Simulation summary

crystal, method, work of separation [J/m²], work of adhesion (at most twice the metal's surface energy) [J/m²], contact angle [degrees], spacing [Å]
TiAl(101) on top of Ga-terminated 211 MAX-type Ti2GaC(0001), r2SCAN+rVV10, 3.29, 3.29, 52.8, 2.26